Computed values

PBEsol gives AgKSiF6 (space group P312) a bulk modulus B of 26 GPa.
r2SCAN predicts that SnGe2SiO8 (space group P-4) has a bulk modulus B of 24 GPa.
SevenNet-l3i5 (machine-learned potential) gives Ca2BaS3 (space group Immm) a bulk modulus B of 44 GPa.
HSE06 predicts that GaCuPdMg (space group F-43m) has a bulk modulus B of 110 GPa.
MACE-MPA-0 (machine-learned potential) gives SrNiCuGa (space group R3m) a bulk modulus B of 50 GPa.
PBEsol gives Hg3S2Te (space group P3m1) a bulk modulus B of 51 GPa.
SOGGA gives CuAuLaCa (space group F-43m) a bulk modulus B of 64 GPa.
PBEsol predicts that Pb2Hg3Cs2S8 (space group P-1) has a bulk modulus B of 17 GPa.
MACE-MPA-0 (machine-learned potential) gives In5GaTe4 (space group C2/m) a bulk modulus B of 24 GPa.
PBEsol gives FePtIrTi (space group Pmmm) a bulk modulus B of 218 GPa.
PBEsol predicts that Al4CaSrO8 (space group Pm) has a bulk modulus B of 156 GPa.
PBEsol predicts that lutetium oxysulfide (space group P63/mmc) has a bulk modulus B of 136 GPa.
PET-OMat-S (machine-learned potential) predicts that CuNiLa2Ge2 (space group P-6m2) has a bulk modulus B of 77 GPa.
PET-OMat-S+D3(BJ) (machine-learned potential) predicts that Ca5SrSe6 (space group C2/m) has a bulk modulus B of 49 GPa.
PBEsol gives MgLa2FeO6 (space group R-3) a bulk modulus B of 169 GPa.
PBEsol gives MgHg2Se2Te (space group Imm2) a bulk modulus B of 46 GPa.
HISS gives VHfSi2O7 (space group C2) a bulk modulus B of 171 GPa.
LDA predicts that GaBiO2S (space group P4mm) has a bulk modulus B of 115 GPa.
HSE06 predicts that ZnLaSi (space group P63/mmc) has a bulk modulus B of 80 GPa.
PET-OMat-S (machine-learned potential) predicts that Al6CuAuBa2 (space group R-3m) has a bulk modulus B of 55 GPa.
r2SCAN gives VWN2 (space group P-62m) a bulk modulus B of 382 GPa.
HSE06 predicts that Ni7Fe (space group Fm-3m) (remark: doubtful: the cell isn't fully relaxed) has a bulk modulus B of 159 GPa.
MACE-MPA-0 (machine-learned potential) gives CoSiN2 (space group P63/mmc) a bulk modulus B of 218 GPa.
PBEsol gives MnCd3Te4 (space group P-43m) (remark: not the ground state) a bulk modulus B of 42 GPa.
PET-OMAD-S (machine-learned potential) predicts that InPdZrLi (space group F-43m) has a bulk modulus B of 107 GPa.
r2SCAN gives SrCa2Se3 (space group P-3m1) a bulk modulus B of 49 GPa.
PET-OMat-S (machine-learned potential) predicts that ZrBi2O5 (space group Cmc21) has a bulk modulus B of 21 GPa.
SevenNet-0 (machine-learned potential) predicts that TiLa2PbO6 (space group R-3) has a bulk modulus B of 97 GPa.
HSE06 gives Zr3PdCu2Al3 (space group P-62m) a bulk modulus B of 134 GPa.
PBEsol gives Cu3Ag2Ir (space group P2/m) a bulk modulus B of 175 GPa.
LDA gives PbAg4SiS6 (space group Cm) a bulk modulus B of 61 GPa.
HSE06 gives Ag2ZnMg3 (space group P4/mmm) a bulk modulus B of 59 GPa.